Simulation summary

We ran r2SCAN molecular dynamics on one impact of a neutral 5 eV H atom on bare Mo(110) (incident along the normal, aimed at a point 0.1 Å from the highest Mo atom, on a line that passes 0.10 Å from Mo at the top and 1.47 Å from Mo 2.1 Å below the top, slab at 0 K, at the moment of the greatest force on the projectile) (remark: one trajectory, not a mean; leaves out the loss to the electrons, which may be larger) and found that its force on the projectile is 34.4 eV/Å, its distance from the projectile to the nearest Mo atom is 1.07 Å, its depth of the projectile (below the host's highest atom, negative above it) is -1.06 Å and its kinetic energy of the projectile is 0.07 eV.

When one impact of a neutral 15 eV Ar atom on Br-terminated Si(100)-(2×1) (one Br per dimer atom) (incident along the normal, on a line that passes 0.93 Å from Br 2.1 Å above the top and 0.70 Å from Si at the top, slab at 0 K, at the moment of the greatest force on the projectile) is calculated with r2SCAN molecular dynamics (remark: one trajectory, not a mean), the force on the projectile is 23.3 eV/Å, the distance from the projectile to the nearest Br atom is 1.86 Å, the depth of the projectile (below the host's highest atom, negative above it) is -3.44 Å and the kinetic energy of the projectile is 4.14 eV.

We ran r2SCAN molecular dynamics on one impact of a neutral 36 eV Ar atom on (0001)-oriented graphite (incident along the normal, aimed at a point 0.1 Å from the middle of the widest gap between the top atoms, on a line that passes 1.32 Å from C at the top and 1.36 Å from C at the top, slab at 0 K, at the moment of the greatest force on the projectile) (remark: one trajectory, not a mean) and found that its force on the projectile is 33.2 eV/Å, its distance from the projectile to the nearest C atom is 1.82 Å, its depth of the projectile (below the host's highest atom, negative above it) is -0.99 Å and its kinetic energy of the projectile is 11.39 eV.

We ran r2SCAN molecular dynamics on one impact of a neutral 6.8 eV Xe atom on bare Pt(111) (incident at 30° from the normal, on a line that passes 1.11 Å from Pt at the top and 1.77 Å from Pt at the top, slab at 0 K, at the moment of the greatest force on the projectile) (remark: one trajectory, not a mean) and found that its force on the projectile is 11.8 eV/Å, its distance from the projectile to the nearest Pt atom is 2.18 Å, its depth of the projectile (below the host's highest atom, negative above it) is -1.61 Å and its kinetic energy of the projectile is 1.40 eV.

When one impact of a neutral 25 eV Ar atom on p(2×2)-reconstructed clean Ge(100) with buckled dimers (incident along the normal, on a line that passes 0.78 Å from Ge 3.0 Å below the top and 1.28 Å from Ge 4.4 Å below the top, slab at 0 K, at the moment of the greatest force on the projectile) is calculated with r2SCAN molecular dynamics (remark: one trajectory, not a mean), the force on the projectile is 30.0 eV/Å, the distance from the projectile to the nearest Ge atom is 1.67 Å, the depth of the projectile (below the host's highest atom, negative above it) is 1.70 Å and the kinetic energy of the projectile is 8.89 eV.

When one impact of a neutral 15 eV He atom on clean W(100) surface (incident along the normal, on a line that passes 0.42 Å from W at the top and 1.76 Å from W 1.5 Å below the top, slab at 0 K, at the moment of the greatest force on the projectile) is calculated with r2SCAN molecular dynamics (remark: one trajectory, not a mean), the force on the projectile is 60.8 eV/Å, the distance from the projectile to the nearest W atom is 1.12 Å, the depth of the projectile (below the host's highest atom, negative above it) is -1.01 Å and the kinetic energy of the projectile is 1.80 eV.

We ran r2SCAN molecular dynamics on one impact of a neutral 5 eV Cl atom on clean Cu(111) surface (0° off normal, aimed 0.1 Å from the uppermost Cu, initial line of flight 0.10 Å from top Cu and 1.36 Å from Cu at depth 2.1 Å, T$_{sub}$ = 0 K, at the time step with the largest force on the projectile) (remark: one trajectory, not a mean) and found that its force on the projectile is 30.3 eV/Å, its distance from the projectile to the nearest Cu atom is 1.55 Å and its depth of the projectile (below the host's highest atom, negative above it) is -1.52 Å.

When one impact of a neutral 5 eV H atom on monolayer MoS$_{2}$ (incident along the normal, aimed at a point 0.1 Å from the highest Mo atom, on a line that passes 1.77 Å from S at the top and 1.80 Å from S at the top, slab at 0 K, at the moment of the greatest force on the projectile) is calculated with r2SCAN molecular dynamics (remark: one trajectory, not a mean), the force on the projectile is 24.6 eV/Å, the distance from the projectile to the nearest Mo atom is 1.12 Å, the depth of the projectile (below the host's highest atom, negative above it) is 0.45 Å and the kinetic energy of the projectile is 0.05 eV.

When one impact of a neutral 35 eV Ar atom on HfO$_{2}$(-111) (monoclinic, clean surface) (incident along the normal, aimed at a point 0.1 Å from the middle of the widest gap between the top atoms, on a line that passes 0.30 Å from O 2.0 Å below the top and 1.78 Å from Hf 1.5 Å below the top, slab at 0 K, at the moment of the greatest force on the projectile) is calculated with r2SCAN molecular dynamics (remark: one trajectory, not a mean), the force on the projectile is 30.7 eV/Å, the distance from the projectile to the nearest O atom is 1.56 Å, the depth of the projectile (below the host's highest atom, negative above it) is 0.78 Å and the kinetic energy of the projectile is 11.90 eV.

We ran r2SCAN molecular dynamics on one impact of a neutral 25 eV Cl atom on clean Ru(0001) surface (0° off normal, aimed 0.1 Å from the uppermost Ru, initial line of flight 0.10 Å from top Ru and 1.48 Å from Ru at depth 2.0 Å, T$_{sub}$ = 0 K, at the time step with the largest force on the projectile) (remark: one trajectory, not a mean) and found that its force on the projectile is 90.6 eV/Å, its distance from the projectile to the nearest Ru atom is 1.39 Å, its depth of the projectile (below the host's highest atom, negative above it) is -1.32 Å and its kinetic energy of the projectile is 1.57 eV.